Computed values

1. (11-20)-oriented SrPdSb surface [P6_3/mmc], 9.0 Å slab: r2SCAN mean distance to the nearest neighbour 2.794 Å, distance between the film's outermost nuclei 7.221 Å, shortest distance between two atoms 2.574 Å
2. (11-20)-oriented Ba4SSe3 surface [R-3m], 4.6 Å slab: HSE06 mean distance to the nearest neighbour 3.019 Å, distance between the film's outermost nuclei 2.146 Å, shortest distance between two atoms 2.932 Å
3. (1 1 0)-oriented NbNiSn surface [F-43m], 8.4 Å slab: r2SCAN mean distance to the nearest neighbour 2.513 Å, distance between the film's outermost nuclei 6.866 Å, shortest distance between two atoms 2.416 Å
4. Mn2Fe3Ni2 [C2/m], (100) surface, 9.9 Å film: PBEsol (remark: not the ground state; doubtful) mean distance to the nearest neighbour 2.390 Å, distance between the film's outermost nuclei 9.080 Å, shortest distance between two atoms 2.360 Å
5. Zr3Mn3Ge2Si, slab cut parallel to the (10-10) plane, thickness ≈ 11 Å, indices referred to the ordered cell, Pb substituted for the outermost Ge: PBEsol mean distance to the nearest neighbour 2.553 Å, height between the outermost atoms 10.78 Å, distance from a replaced site to the nearest atom of the rest of the film 2.820 Å
6. Cr2Pt6B [Fm-3m], (111) surface, 9.2 Å film: PBEsol mean distance to the nearest neighbour 2.223 Å, distance between the film's outermost nuclei 6.965 Å, shortest distance between two atoms 2.050 Å
7. (0 0 1)-oriented RbAgS3 surface [C2/c], 10.5 Å slab: HSE06 mean distance to the nearest neighbour 2.384 Å, distance between the film's outermost nuclei 9.768 Å, shortest distance between two atoms 2.070 Å
8. (1 0 0)-oriented Ta8W surface [I4/mmm], 4.9 Å slab: r2SCAN mean distance to the nearest neighbour 2.709 Å, distance between the film's outermost nuclei 2.838 Å, shortest distance between two atoms 2.694 Å
9. KNaMoO2F4 [P4/nmm], (100) surface, 9.0 Å film: HSE06 mean distance to the nearest neighbour 1.988 Å, distance between the film's outermost nuclei 8.932 Å, shortest distance between two atoms 1.733 Å
10. (11-20)-oriented HfNbCSn surface [P6_3mc], 8.1 Å slab: r2SCAN mean distance to the nearest neighbour 2.333 Å, distance between the film's outermost nuclei 6.826 Å, shortest distance between two atoms 2.081 Å
11. (0 0 1)-oriented Y2NiAl4Si2 surface [I4/mmm], 9.5 Å slab: r2SCAN mean distance to the nearest neighbour 2.608 Å, distance between the film's outermost nuclei 6.928 Å, shortest distance between two atoms 2.426 Å
12. (1 0 0)-oriented SrMgGaGe2 surface [I-4m2], 8.6 Å slab: PBEsol mean distance to the nearest neighbour 2.754 Å, distance between the film's outermost nuclei 6.782 Å, shortest distance between two atoms 2.540 Å
13. Mg2Nb2O7 [C2/m], (110) surface, 15.5 Å film: HSE06 mean distance to the nearest neighbour 1.892 Å, distance between the film's outermost nuclei 14.48 Å, shortest distance between two atoms 1.823 Å
14. CoCu3Al4 [P4/mmm], (110) surface, 10.3 Å film: r2SCAN mean distance to the nearest neighbour 2.502 Å, distance between the film's outermost nuclei 8.408 Å, shortest distance between two atoms 2.426 Å
15. (11-20)-oriented Fe2Co3Pd3 surface [P3m1], 5.3 Å slab: PBEsol mean distance to the nearest neighbour 2.396 Å, distance between the film's outermost nuclei 4.216 Å, shortest distance between two atoms 2.296 Å
16. YCu3P2 [C2/m], (001) surface, 19.0 Å film: PBEsol mean distance to the nearest neighbour 2.392 Å, distance between the film's outermost nuclei 17.48 Å, shortest distance between two atoms 2.256 Å
17. (1 1 0)-oriented TiPd surface [P4/mmm], 9.9 Å slab: r2SCAN mean distance to the nearest neighbour 2.737 Å, distance between the film's outermost nuclei 8.023 Å, shortest distance between two atoms 2.696 Å
18. V6Ga2C, slab cut parallel to the (101) plane, thickness ≈ 9 Å, indices referred to the ordered cell, Ta substituted for the outermost V: PBEsol mean distance to the nearest neighbour 2.147 Å, height between the outermost atoms 7.643 Å, distance from a replaced site to the nearest atom of the rest of the film 2.007 Å
19. Ge3Si6C [R3m], (11-20) surface, 3.7 Å film: PBEsol mean distance to the nearest neighbour 2.184 Å, distance between the film's outermost nuclei 2.809 Å, shortest distance between two atoms 1.828 Å
20. Rh2AgSn2, (100) film, about 11 Å thick (on the ordered crystal's own axes), with Ir for the outermost Rh: PBEsol mean distance to the nearest neighbour 2.691 Å, height between the outermost atoms 9.932 Å, distance from a replaced site to the nearest atom of the rest of the film 2.633 Å
21. (0 1 0)-oriented Cu2TeSe3 surface [Cc], 5.7 Å slab: r2SCAN mean distance to the nearest neighbour 2.419 Å, distance between the film's outermost nuclei 4.133 Å, shortest distance between two atoms 2.358 Å
22. (10-10)-oriented Ba2Ca7 surface [P-31m], 11.9 Å slab: r2SCAN mean distance to the nearest neighbour 3.901 Å, distance between the film's outermost nuclei 10.95 Å, shortest distance between two atoms 3.787 Å
23. RhPt2Cu8 [C2/m], (001) surface, 11.1 Å film: r2SCAN mean distance to the nearest neighbour 2.513 Å, distance between the film's outermost nuclei 10.23 Å, shortest distance between two atoms 2.452 Å
24. (0 1 0)-oriented InAlSe2 surface [Cc], 8.7 Å slab: PBEsol mean distance to the nearest neighbour 2.473 Å, distance between the film's outermost nuclei 7.450 Å, shortest distance between two atoms 2.336 Å